{"compound": "splitting of molecularly adsorbed H₂ into 2 H adatoms on Si/Ti-terminated Ti₅Si₃(0001)", "method": "rev-vdW-DF2", "remark": "the program warned about an electronic state; the saddle is mainly another motion than the bond's breaking", "length of the breaking H-H bond at the TS [Å]": 0.84, "ν_imag of the transition state (magnitude, slab frozen) [cm^-1]": 322, "total net Bader charge of the adsorbed species in the TS geometry [e]": -0.20, "ZPE correction to Ea,fwd [eV]": -0.03}
{"compound": "reaction H2* + Br* → HBr* + H* on Si-terminated C49-TiSi2(021) (axes a < c < b)", "method": "rev-vdW-DF2", "length of the breaking H-H bond at the TS [Å]": 0.88, "length of the forming H-Br bond in the transition state [Å]": 1.86, "ν_imag of the transition state (magnitude, slab frozen) [cm^-1]": 251, "total net Bader charge of the adsorbed species in the TS geometry [e]": -0.62, "ZPE correction to Ea,fwd [eV]": 0.02}